{"formula": "rhombohedral YGaCO", "sg": "R-3m, No. 166", "case": "on the lattice of ScGaCO", "xc": "SevenNet-l3i5+D3(BJ) (machine-learned potential)", "lowest optical phonon at the zone centre (negative if imaginary) [cm⁻¹]": 80.39}